First-principles data

With DFT (PBEsol), we obtain for Li2HgSiSSe3 [Cm] an ε$_s$ of 11.3.